Task: estimate the PET-OMat-S (machine-learned potential) result for HfZr2CN2 (space group #164).
Answer: elastic stiffness coefficient c44 159.8 GPa, VRH Poisson's ratio 0.233, longitudinal sound velocity v_l (polycrystalline) 6.886 km/s, polycrystalline transverse sound velocity 4.060 km/s and elastic Debye temperature θ_D 579.8 K

Task: estimate the PBEsol result for MgHg3S3O (space group #156) (remark: doubtful).
Answer: elastic stiffness coefficient c44 10.06 GPa, VRH Poisson's ratio 0.420, longitudinal sound velocity v_l (polycrystalline) 3.382 km/s, polycrystalline transverse sound velocity 1.258 km/s and elastic Debye temperature θ_D 151.0 K